Calculated properties

crystal & symmetry & system & theory & remark & result \\
\hline
trigonal Hf$_5$NbC$_3$ & P31m, #157 & - & DFT-HSE06 & - & density of electronic states g(E) within roughly 0.2 eV on either side of the Fermi level 0.549 states/eV per atom \\
hexagonal LaLi$_3$Al$_2$ & P6/mmm, #191 & under uniaxial strain of +0.5% in the [11-20] direction & revTPSS & doubtful: the cells may differ in a second way, such as a distortion that only some of them made, so their differences needn't come from the stated change & density of electronic states g(E) within roughly 0.2 eV on either side of the Fermi level 0.690 states/eV per atom \\
rhombohedral Y$_2$ScAlO$_6$ & R-3, #148 & under uniaxial strain of -0.8% in the [0001] direction & DFT (LDA) & - & mean atomic volume 10.8 Å^3/atom \\
orthorhombic CoPtGeSi & Pmc2$_1$, #26 & [001], [100] shear strain component = +3.6% & DFT-r2SCAN & - & calculated band gap 0.00 eV \\
cubic RbKNaAuF$_6$ & F-43m, #216 & - & DFT-r2SCAN & - & volumetric mass density 4.763 g/cm³; mean NN distance 2.309 angstrom; a 8.615 angstrom \\
cubic NiRhPdGa & F-43m, #216 & - & PBEsol+SOC & - & magnetic moment 0.19 μB/atom \\
orthorhombic NbTa$_5$Mo$_6$ & Immm, #71 & same cell size and shape as NbW$_5$Mo$_6$ & DFT-HSE06 & - & calculated band gap 0.00 eV \\
rhombohedral LaCuSe$_3$ & R-3c, #167 & - & MACE-MPA-0 (machine-learned potential) & - & formation energy from the elements -0.99 eV/atom \\
Fe2Pd3Ni3 & Pm & - & AM05 & - & magnetic moment 1.04 μB/atom \\
orthorhombic AuInS$_2$ & Pna2$_1$, #33 & - & DFT (LDA) & - & calculated minimum vertical band gap 1.715 eV \\
rhombohedral CdHg$_3$S$_2$Te$_2$ & R3m, #160 & under uniaxial strain of +2% in the [1-100] direction & DFT-r2SCAN & - & mean atomic volume 30.8 Å^3/atom \\
tetragonal Mn$_4$FePtPd$_4$ & P4mm, #99 & - & DFT-r2SCAN & not the ground state & bulk modulus B 146 GPa \\
orthorhombic Y$_2$AgGe$_6$ & Amm2, #38 & same cell size and shape as Y$_2$CuGe$_6$ & DFT-PBEsol & doubtful: the k-mesh, or the interpolation on it, may be too coarse & density of electronic states g(E) within roughly 0.2 eV on either side of the Fermi level 0.247 states/eV per atom \\
monoclinic BiAs$_7$S$_{12}$ & Pm, #6 & ε$_{biax}$ = +0.8% in the (010) plane & r2SCAN+D3(BJ) & - & a 11.09 angstrom; b lattice parameter 3.577 angstrom; lattice parameter c 11.44 angstrom; volumetric mass density 4.092 g/cm³; mean NN distance 2.314 angstrom; shortest As nearest-neighbour distance 2.249 angstrom \\
orthorhombic Cd$_3$Zn$_2$Se$_2$Te$_3$ & Imm2, #44 & - & DFT-r2SCAN & - & m$_e$* 0.10 m_e \\
trigonal WV$_2$S$_2$Se$_4$ & P3m1, #156 & [11-20], [1-100] shear strain component = +3% & N12 & - & calculated band gap 0.00 eV \\